First-principles data

| formula | symmetry | system | functional | remark | ³¹P A-tensor principal component of least magnitude [MHz] | middle principal phosphorus-31 HFC value by magnitude [MHz] | ³¹P HFC A<sub>zz</sub> (principal value of largest magnitude) [MHz] |
|---|---|---|---|---|---|---|---|
| α-quartz GeO2 | P3121 | Al on Ge's site next to P on Ge's site, charge +1, spin 1/2, about C1 symmetry, nucleus: P with 4 O at 1.52 to 1.55 Å, part of the defect, 4.12 Å from the atom with the most spin | HSE06 | HSE06, which gave the structure, may spread the hole too far; the isotropic part lacks core polarization | 0.21 | -0.85 | -1.07 |
| wurtzite GaN | P63mc | Fe on Ga's site next to P on N's site, charge +1, spin 2, about C3v symmetry, nucleus: P with 1 Fe at 2.22 Å and 3 Ga at 2.26 Å, part of the defect, 2.22 Å from the atom with the most spin | HSE06 | may be spin-contaminated; the isotropic part lacks core polarization | 29.4 | 29.4 | -47.7 |